Compound	Symmetry	Case	Theory	Volume [Å³/atom]
Hf2HgC	Cmcm	-	DFT-PBEsol	16
Mo₂InGaO₈	Imm2	at p = 2.5 GPa	PET-OMat-S (machine-learned potential)	12